Computed values

We ran r2SCAN on a (100)-oriented ZnCo₂O₄ surface (Fd3̄m) (another cut, no spin) (remark: may be polar) and found that its surface energy γ is 2.21 J m⁻².
When a (101)-oriented YPd₂Si₂ surface (I4/mmm) is calculated with r2SCAN, the surface energy γ is 1.66 J m⁻².